Compound, Symmetry, experiment, Method, Remark, Formation energy [eV/atom]
CdS, P3221, "CdS (α (hexagonal), P63mc): formation enthalpy -162 kJ/mol (298 K)", RPA@r2SCAN, doubtful: it includes the strain energy of another functional's geometry, -0.76
La3BiSe3, C2/m, -, AM05, doubtful: it includes the strain energy of another functional's geometry, -1.63
orthorhombic HfTi3, Cmcm, -, rev-vdW-DF2, doubtful: it includes the strain energy of another functional's geometry, 0.04
orthorhombic SrIrNi, Imma, -, SevenNet-0 (machine-learned potential), -, -0.12
In2GeSb2Te7, P-3m1, -, LDA, doubtful: it includes the strain energy of another functional's geometry, -0.15
Hg3SSe2, I-4m2, -, LAK, doubtful: it includes the strain energy of another functional's geometry, -0.05
monoclinic BaSF6, C2, -, LDA, doubtful: it includes the strain energy of another functional's geometry, -2.64
cubic magnesium orthogermanate (Mg2GeO4), Fd-3m, -, WC, -, -2.47
orthorhombic Y2Ru4Ge2AsP, Amm2, -, PET-OMAD-S (machine-learned potential), -, -0.83
KHgBiBr3Cl3, P1, -, AM05, -, -1.10
Na2InYI6, R3, -, r2SCAN+D3(BJ), -, -1.55
CaFe2O4-type strontium scandate, -, -, PBEsol, -, -3.45
tetragonal TaCuGe, P4/nmm, -, HSE06, doubtful: it includes the strain energy of another functional's geometry, -0.27
tetragonal Ag2PS4, I-42m, -, PBEsol, -, -0.15
Ba2GeI6, R-3m, -, LDA, -, -1.55
tetragonal KBa2SbO, P4/mmm, -, r²SCAN, -, -1.74
trigonal LuScCu2O4, P-3m1, -, MACE-MPA-0+D3(BJ) (machine-learned potential), -, -2.54
IrNi2ZnB, P4/mmm, -, PET-OMat-S (machine-learned potential), -, -0.18
tetragonal CuAl3P2Se2, P-4m2, -, LAK, doubtful: it includes the strain energy of another functional's geometry, -0.75
cubic Na2RuZnC6N6, Fm-3m, -, MACE-MPA-0 (machine-learned potential), -, -0.06
monoclinic BaPtAs2, P2/m, -, PBEsol, -, -0.85
tetragonal Mg2Mn2SeTe3, P-4m2, -, r2SCAN+rVV10, not the ground state, -0.85
rhombohedral ZrSn2N4, R3m, -, rVV10, doubtful: it includes the strain energy of another functional's geometry, -0.33
trigonal MgCd7SSe7, P3m1, -, r2SCAN+rVV10, -, -0.82